Computed values

With r²SCAN, we obtain for an O atom (bonded to 3 Ga; 3.32 Å from the defect) at interstitial H (charge +1; as a hydroxyl; nearest metals Ga at 2.4 Å, Ga at 2.5 Å, Ga at 2.6 Å, Ga at 2.8 Å and Ga at 3.1 Å) in amorphous In-Ga-O with In:Ga = 1:5 (remark: such values missed their lab check; a learned potential made the glass; includes a lasting rearrangement of the glass) a ¹⁷O quadrupolar coupling constant C_Q of 6.40 MHz and an electric-field-gradient (EFG) asymmetry η of 0.21.
With GGA-PBEsol, we obtain for the band of the O-H stretch of hydrogen-bonded OH bonded to Ga and In (the higher in wavenumber of 2 such; one mode per cell) at the reacting site after the step O-H* + O-WF5* → (O)2WF4* + HF (earlier: WF6 binds at O-H and loses F as HF) on a-InGaZnO$_4$ (6.9 OH/nm²) (1.2 nm² cell) (remark: such values missed their lab check in r2SCAN+rVV10; one small patch, and a learned potential made the glass; the product may have lower forms) a band position (harmonic approximation) of 3442 cm⁻¹.
With rev-vdW-DF2, we obtain for an ordered monolayer of the phosphonic acid C18H39O3P (R-PO(OH)2 → RPO3H* + ½ H2, R = octadecyl) on bare Ir(111) (5.24 molecules per nm², 1 per cell) (remark: not checked against measurements) a work function of the unfunctionalized surface of 5.79 eV.
With HSE, we obtain for a single Ti adatom on 2% biaxially tensile-strained freestanding monolayer 2H-MoS$_2$ an upper limit of the stable charge-state range of 2 e and a stable charge state, min. of 0.00 e.